First-principles data

radium strontium rhodium oxide (Ra2SrRhO6) (space group Fm-3m, no. 225)
functional: HSE06
calculated least direct gap: 1.31 eV

Mg3Co2Ga intermetallic (space group Fd-3m, no. 227)
functional: r2SCAN
volume: 16 Å³/atom

SnBiAs2 (space group R3m)
functional: r2SCAN+rVV10
colour CIELAB (L*): 80
colour CIELAB (a*): 0.00
colour CIELAB (b*): -4
colour CIELAB (C*): 4

copper gallium fluoride (CuGaF6) (space group R-3, no. 148)
functional: r2SCAN
bulk over shear modulus: 1.05
longitudinal sound speed: 5.07 km/s
transverse sound speed: 3.29 km/s
mean sound speed: 3.60 km/s
Debye temperature: 481 K
minimum lattice thermal conductivity: 1.3 W/(m K)